First-principles data

Q: What does r²SCAN give for a hydrogen–vacancy defect pair (H(i)–V(P)) in zinc-blende GaP (space group F-43m, cubic) (charge +2, atom: P with 4 Ga at 2.30 to 2.41 Å, 3.9 Å from the defect)?
A: The ground-state q_Bader(P) is -0.78 e and the change in P Bader charge relative to the perfect crystal is 0.02 e.

Task: estimate the r²SCAN result for interstitial P in IrO2 (space group P42/mnm) (most stable site, P next to 3 O, host Ir displaced off the lattice sites).
Answer: q_Bader(P) 2.99 e and Bader atomic volume of phosphorus 4.6 Å^3